Crystal & Symmetry & Functional & CIE 1976 lightness & CIELAB red-green coordinate a* & Yellowness (b*) & Chroma (C*ab) \\
\hline
intermetallic Ir2FeAl & P4/mmm, no. 123 & r²SCAN & 79 & 0.00 & 3 & 3 \\